Calculated properties

- intermetallic MgSc2Cu (space group P4/mmm, tetragonal): DFT-HSE06 density of states within about 0.2 eV of the Fermi level 0.452 states/eV per atom, mean Fermi velocity 5.130 10⁵ m/s, shear modulus (Hill average) 40.94 GPa, Young's modulus (Hill average) 101.1 GPa, elastic constant C11 116.7 GPa, elastic constant C12 39.34 GPa
- GaVO4 (gallium vanadate) (space group F-43m, cubic): DFT-PBEsol lowest optical phonon at the zone centre (negative if imaginary) -49.58 cm⁻¹, mean electronic relative permittivity 2.722, long-wavelength refractive index (mean over directions) 1.650, birefringence (extraordinary less ordinary index) 0.000
- intermetallic PdAu2Sn4 (space group R-3m, rhombohedral), +1% strain applied along the [0001] axis: HISS+SOC density of states within about 0.2 eV of the Fermi level 0.345 states/eV per atom, energy relative to the unstrained cell 0.554 meV/atom, uniaxial stress, positive in tension 0.913 GPa
- AuBO2 (space group C2/c, monoclinic): DFT (LDA) (remark: doubtful: it relaxed to a cell whose proportions differ from the given one's by over 8%) volume 12.0 Å³/atom